Calculated properties

We ran PBEsol on Ni$_2$Pt$_3$Co [C2/m] and found that its bulk modulus B$_0$ is 253 GPa. When Ni substituting for V in MgVGaO4 [Imma] (1 in 4) is calculated with r²SCAN, the lattice constant a is 5.865 Å, the lattice constant b is 5.869 Å, the unit-cell edge length c is 8.293 Å, the ⟨d⟩ from the doped site to its 6 NNs is 2.066 Å and the change in cell volume per atom is -0.327 %. When Cu$_8$V$_3$Nb [C2/m] is calculated with PET-OMat-S (machine-learned potential), the arithmetic mean of the Voigt and Reuss shear moduli is 49.75 GPa, the aggregate Young's modulus Y (VRH) is 135.2 GPa, the ω$_{max}$(Γ) of the simulation cell is 268.1 cm-1, the energy relative to the composition-weighted average of NbCu$_2$ and VCu$_2$ in their Immm forms is -1.088 meV/atom, the Poisson's ratio (Hill) is 0.359 and the polycrystalline longitudinal sound velocity is 5.246 km s⁻¹. We ran rVV10 on C$_{\mathrm{S}}$ in 1T-niobium disulphide [P$\bar{3}$m1] (5.56% C doping) and found that its DOS near E$_F$ (about ±0.4 eV) is 0.514 states/eV per atom. When the (110) surface of NiCuTe [F-43m] (6.1 Å film) is calculated with LDA (remark: doubtful: it includes the strain energy of another functional's geometry), the γ$_{surf}$ is 1.04 J m⁻². When Zn$_{\mathrm{Si}}$ (4-fold site) in NiIrSi$_4$ [R$\bar{3}$m] (substitution level 1/16) is calculated with LDA, the DOS near E$_F$ (about ±0.4 eV) is 0.274 states/eV per atom. When a (001)-oriented HfBaSe$_3$ surface [Cmcm] (10.4 Å thick) is calculated with HSE06, the ionization energy is 5.19 eV. We ran r²SCAN on Zn$_5$MgO$_6$ [Pm] and found that its lattice constant a is 5.569 Å, its lattice constant b is 3.225 Å and its unit-cell edge length c is 7.882 Å. We ran HSE06 on a neutral Xe interstitial in YPd6Sb4 [P-6m2] (33-atom cell, from the pure elements) (remark: doubtful: it includes the strain energy of another functional's geometry) and found that its formation energy E$_f$ is 5.91 eV. When a (100)-oriented AlGaMn$_4$ surface [Cmmm] (5.8 Å thick) is calculated with HISS, the calculated bandgap is 0.00 eV. We ran r2SCAN+D3(BJ) on ZrGeSSe$_3$ [P1] (remark: doubtful: it includes the strain energy of another functional's geometry) and found that its formation energy from the elements is -0.87 eV/atom. We ran HSE06 on YBi3O4Se2 [Amm2] and found that its formation energy from the elements is -1.49 eV/atom. We ran PBEsol on O$_{\mathrm{N}}$ in TaN (tantalum mononitride) [I4$_1$md] (substitution level 1/18) and found that its calculated HOMO-LUMO gap is 0.000 eV. When BaCuSn [C2/m] is calculated with PBEsol, the calculated bandgap is 0.00 eV. We ran HSE06 on a (100)-oriented Co$_3$RhMn$_4$ surface [I4/mmm] (4.0 Å thick) and found that its DOS near E$_F$ (about ±0.2 eV) is 0.296 states/eV per atom, its spin polarisation of the electronic states near the Fermi level is 17.51 % and its maximum spin magnetic moment on a single atom is 4.344 μ_B. We ran PBEsol on Cu$_{\mathrm{Pt}}$ (site 1 of 2) in Al$_2$Pt$_2$CoCrTi$_2$ [P$\bar{4}$m2] (substitution level 1/8) and found that its substitution energy is 2.11 eV. We ran HSE06 on Sr$_{\mathrm{Ba}}$ in tetragonal BTO [P4mm] (substitution level 1/8) and found that its substitution energy is -0.16 eV. When PtNa$_2$S$_2$ [Immm] is calculated with LDA (remark: doubtful: it includes the strain energy of another functional's geometry), the formation energy from the elements is -0.93 eV/atom. When Tl$_{\mathrm{Hg}}$ in Hg$_3$AsS$_4$Br [P6$_3$mc] (substitution level 1/12) is calculated with vdW-DF-C09 (remark: doubtful), the net spin magnetic moment per cell is 0.332 μ_B and the maximum spin magnetic moment on a single atom is 0.089 μ_B. We ran HSE06 on Cu$_{\mathrm{Ni}}$ in AuNiTaTi [P4mm] (substitution level 1/8) (remark: doubtful: it includes the strain energy of another functional's geometry) and found that its substitution energy is 0.56 eV. When a (110)-oriented rock-salt tin arsenide surface (16.2 Å thick) is calculated with r2SCAN+rVV10, the vacuum work function is 4.71 eV. We ran r²SCAN on Cd$_{\mathrm{Mg}}$ (site 2 of 3) in Ga$_3$InMg$_4$Ba$_2$ [P$\bar{4}$m2] (substitution level 1/16) and found that its substitution energy is -0.12 eV. When a (110) film of TiMoGe4 (about 8 Å thick (on the ordered crystal's own axes)) is calculated with PBEsol, the lattice constant a is 4.924 Å, the lattice constant b is 8.731 Å, the nearest-neighbor distance averaged over all atoms is 2.555 Å and the geometric thickness (center to center of the outermost atoms) is 7.856 Å. We ran HSE06 on Ga$_{\mathrm{Zn}}$ in Ag$_2$ZnI$_4$ (silver tetraiodozincate) [Pmn2$_1$] (substitution level 1/4) and found that its lattice constant a is 9.290 Å, its lattice constant b is 7.782 Å, its unit-cell edge length c is 7.443 Å, its ⟨d⟩ from the doped site to its 4 NNs is 2.819 Å and its change in cell volume per atom is 1.118 %. We ran HISS on NaMg2AlS4 [I-42m] and found that its calculated E$_g$^dir is 5.104 eV. When Co$_5$AlPt$_2$Ir$_4$ [I4/mmm] is calculated with r²SCAN (remark: doubtful), the arithmetic mean of the Voigt and Reuss shear moduli is 105.7 GPa, the aggregate Young's modulus Y (VRH) is 276.3 GPa, the ω$_{max}$(Γ) of the simulation cell is 315.2 cm-1, the energy relative to the composition-weighted average of Ir$_2$PtAl$_3$ and Ir$_2$PtCo$_3$ in their P4/mmm forms is 18.56 meV/atom, the Poisson's ratio (Hill) is 0.307 and the polycrystalline longitudinal sound velocity is 4.950 km s⁻¹. We ran r²SCAN on a (110)-oriented CuAu surface [Pm$\bar{3}$m] (10.8 Å thick) and found that its vacuum work function is 4.89 eV. We ran r²SCAN on a (110)-oriented Al$_2$AgMn surface [P4/mmm] (9.8 Å thick) and found that its vacuum work function is 4.62 eV. When Sn$_{\mathrm{Ga}}$ (site 3 of 4) in Ga$_4$InP$_4$As [Imm2] (substitution level 1/12) is calculated with PET-OMat-S (machine-learned potential), the substitution energy is 1.02 eV. We ran TASK on ErNaCl$_4$ [P2/c] and found that its maximum spin magnetic moment on a single atom is 2.882 μ_B. We ran HSE06 on Pb$_2$SrTe$_3$ [P$\bar{3}$m1] and found that its calculated largest energy gap near the Fermi level is 1.714 eV and its calculated HOMO-LUMO gap is 1.714 eV. We ran r²SCAN on neutral Te$_{\mathrm{i}}$ in BiLa$_2$SbTe$_2$ [P$\bar{4}$m2] (24-atom supercell, referenced to the pure elements) (remark: doubtful) and found that its formation energy E$_f$ is 3.24 eV.